DFT results

## trigonal ordered Ga₀.₅Al₀.₅As (space group P3m1, No. 156)
PBEsol results
remark: doubtful
static permittivity: 13.7